{"compound": "monoclinic HfO2", "space_group": "P21/c", "system": "Ag on Hf's site, net spin 1 μB at charge 0 and 0 μB at charge -1", "method": "DD-r²SCAN", "remark": "one charge is never the lowest (negative U); the host also self-traps holes; from an extrapolated curve; such barriers missed their lab check, and real ones can be far lower", "height of the crossing point above the initial-state minimum in the configuration coordinate diagram, hole capture at q = -1 [eV]": 0.02}